First-principles data

Crystal	Symmetry	System	Functional	Remark	RPBE dissociative adsorption energy of H2 (adjacent fragments) [eV]
Al2 Mn1 Pt2 Zn2(01-15) surface	R-3m, no. 166	-	RPBE	on (01−15), next to Mn, Pt and Zn	0.07
Al1 Ge3 Ru4(100) surface	Pmmm, no. 47	-	RPBE	on the first side of (100), next to Ru	-0.24
Cu1 Ga2 Rh1(110) surface	Cmme, no. 67	-	RPBE	on (110), next to Cu and Rh	0.05
Au1 Ta2 W1(001) surface	P4/nmm, no. 129	-	RPBE	on (001), next to Au and Ta	0.33
Ge16 Hf6 Sc1 Ta1(130) surface	C2, no. 5	-	RPBE	on the HfTaGe6 side of (130), next to Hf and Ta	-0.25
Al6 Ga11 Ni18 Zn1(001) surface	Pm, no. 6	-	RPBE	on the Ni6ZnGa5 side of (001), next to Ni and Zn	-0.20
ordered Pd2In0.5Al0.5(010) surface	Pmc2_1, no. 26	-	RPBE	on (010), next to Pd	-0.04
Ba13W10O39	R-3m	(0001) surface	RPBE	on the first side of (0001), next to O	2.18
Cu6 Ge1 Ni1(112) surface	P4/mmm, no. 123	-	RPBE	on (112), next to Cu and Ni	-0.63